r2SCAN meta-GGA predicts that a (11-1)-oriented monoclinic Mo4Nb surface in C2/m has a surface energy of 3.24 J/m².
r2SCAN meta-GGA gives a (001)-oriented monoclinic O2Sc surface in C2/m a surface energy of 1.19 J/m².
r2SCAN+U gives ZnFeRhO4 in Imma (remark: without LO-TO splitting) a highest zone-center phonon of 642 cm⁻¹.
r2SCAN meta-GGA gives a (103)-oriented orthorhombic N3Sc2Zr surface in Immm a surface energy of 1.47 J/m².
HSE06 hybrid DFT predicts that tetragonal Li2SnSrTe4 in I-42m has a volume of 32.1 Å³ per atom.
r2SCAN+rVV10 gives orthorhombic GaLiSTe in I212121 a density of 4.08 g/cm³, an energy above competing phases of 33 meV/atom and a cohesive energy of 3.48 eV/atom.
G0W0@r2SCAN gives tetragonal B2Nb5Si in I4/mcm a lifetime of electrons at 2 eV by G0W0 of 11.4 fs, an inelastic mean free path of electrons at 2 eV by G0W0 of 4.7 nm, an inelastic mean free path of electrons at 5 eV by G0W0 of 0.6 nm, a lifetime of holes at 2 eV by G0W0 of 7.0 fs and an inelastic mean free path of holes at 2 eV by G0W0 of 1.3 nm.
r2SCAN meta-GGA gives monoclinic InO5V2 in C2/c a volume of 11.1 Å³ per atom.
the Boltzmann equation for a metal (r2SCAN, scaled by Ziman's formula, with PBEsol's spin-orbit correction) predicts that Sc2Hf3N4 in P-3m1 has a phonon-limited resistivity at 77 K by Ziman's formula in r2SCAN, with any correction for spin-orbit coupling of 6.52 μΩ cm.
HSE06 without dispersion (on r2SCAN+rVV10's structures) predicts that 1T-PtS2 (scheme: MBD-FI, parts: layers) has an exfoliation energy in HSE06 without a dispersion term of -6.1 meV/Å².
r2SCAN meta-GGA gives LiScVO4 in Imma (remark: without scattering by spins) a lattice thermal conductivity along a at 300 K by the Boltzmann equation in r2SCAN of 8.01 W/(m K), a lattice thermal conductivity along b at 300 K by the Boltzmann equation in r2SCAN of 6.28 W/(m K), a lattice thermal conductivity along c at 300 K by the Boltzmann equation in r2SCAN of 7.38 W/(m K), a mean lattice thermal conductivity with one isotope of each element at 300 K by the Boltzmann equation in r2SCAN of 7.24 W/(m K) and a lattice thermal conductivity in its best direction at 300 K by the Boltzmann equation in r2SCAN of 8.01 W/(m K).
Meep, on r2SCAN+U with the gap of HSE06 gives orthorhombic O4TiV in Amm2 a wire-grid extinction ratio at 248 nm of 33.8 dB and a wire-grid transmittance at 248 nm of 37 %.
r2SCAN meta-GGA predicts that L12 Ni3Ge in Pm-3m has a magnetic moment of 0.00 μB per atom.
r2SCAN, with independent particles predicts that cubic AlSe8Ti4 in F-43m has a film's extinction coefficient k at 248 nm of 2.03 and a film's refractive index n at 248 nm of 2.12.
r2SCAN+rVV10, from the Fermi surface predicts that monoclinic LiLu2Te3 in C2/m has a mean plasma frequency of 3.50 eV.
Boltzmann equation in the hybrid HSE06 gives LaYV2O8 in I-4m2 (temperature: 50) a mean lattice thermal conductivity at 50 K by the Boltzmann equation in HSE06 of 77.03 W/(m K), a lattice thermal conductivity in its worst direction at 50 K by the Boltzmann equation in HSE06 of 70.80 W/(m K), a ratio of the best direction's lattice thermal conductivity to the worst's at 50 K by the Boltzmann equation in HSE06 of 1.26, a mean width of the phonons, as a share of their frequency, at 50 K by the Boltzmann equation in HSE06 of 0.13 % and a share of the lattice thermal conductivity that is tunnelling between modes at 50 K by the Boltzmann equation in HSE06 of 0.01 %.